1. rhombohedral molybdenum(IV) sulfide, 2D slab, 3 ML: PBE+D3(BJ) calculated smallest direct gap 1.625 eV
2. Al$_4$CuPt in I422, (100) face, d$_{slab}$ = 9.2 Å: r2SCAN meta-GGA density of states within about 0.2 eV of the Fermi level 0.326 states/eV per atom